Simulation summary

Calculations on BaIr₃B₂ (#191) with PET-OMat-S (machine-learned potential) yield an average volume per atom of 14.6 Å^3/atom.
Calculations on B₄PAs₂Sb (#25) with MS1 yield an average volume per atom of 14.2 Å^3/atom.
Calculations on K₂SeSO₈ (#1) with BEEF-vdW yield an average volume per atom of 17.5 Å^3/atom.
With optB88-vdW, we obtain for PtAu (#129) an average volume per atom of 16.9 Å^3/atom.